DFT results

When Gd2AsO5 (P4/n) is calculated with r²SCAN, the compression modulus is 151 GPa.
When the Pd13B2 (-111) surface (P-1) is calculated with r²SCAN, the surface energy γ is 1.8 J/m².
When interstitial B in Co7Ga3 (C2/m) is calculated with r²SCAN, the B binding energy (one added atom) is -0.55 eV, the volume change on inserting one B atom is 7.8 Å3 and the M_tot(host cell + one B atom) − M_tot(host cell) is -1.03 μ_B.
We ran r2SCAN+rVV10 on Sr3Hg3Bi4 (I-43d) and found that its volume is 31 Å³ per atom.
When HgGa4Sb4Te (R3m) is calculated with r2SCANh, the net spin moment is 0.0 μB per atom.
We ran r²SCAN on ordered CdTe0.875S0.125 (F-43m) and found that its crystallographic density Dx is 5.59 g cm⁻³, its decomposition energy ΔEd (compound minus competing phases) is 19 meV per atom and its cohesion energy is 2.29 eV per atom.
When La4Bi2O9 (P1) is calculated with r²SCAN, the modulus of rigidity is 24 GPa and the Young's modulus E is 63 GPa.
When Pr3ScCo8Sb8 (P4/mmm) is calculated with r²SCAN, the modulus of rigidity is 38 GPa and the Young's modulus E is 100 GPa.
We ran r2SCAN+rVV10 on the 6H-Ba4Ta2O9 (10-14) surface (P6_3/m) and found that its electron affinity Eea calculated with a semilocal XC functional is 1.09 eV and its ionization potential (semilocal DFT) is 5.65 eV.
When LaNiAsO (P4/nmm) is calculated with r²SCAN, the volume is 17 Å³ per atom.
When chalcopyrite zinc silicon arsenide is calculated with G₀W₀@r2SCAN (with r2SCAN's spin-orbit coupling added), the calculated lowest direct energy gap at the G0W0 level including spin–orbit interaction is 1.81 eV and the calculated G₀W₀+SOC gap difference Eg(direct) − Eg(fundamental) is 0.00 eV.
When the barium trisulfide (102) surface (P-42_1m) is calculated with r²SCAN, the surface energy γ is 0.4 J/m².